Calculated properties

AgHgBiF6 (P3, no. 143) by SevenNet-l3i5 (machine-learned potential) -> formation enthalpy -1.8 eV/atom
CaAuSb (P6_3mc, no. 186) by DFT (LDA) -> mean density of states in a window of roughly ±0.2 eV centred on EF 0.063 states/eV per atom
Ti3Ru3Ir2RhAl3 (Imm2) by DFT-PBEsol -> average volume per atom 14 Å³ per atom
RhAg4 (I4/m, no. 87), +2.4% axial strain in the [001] direction by LDA+SOC -> mean density of states in a window of roughly ±0.2 eV centred on EF 0.515 states/eV per atom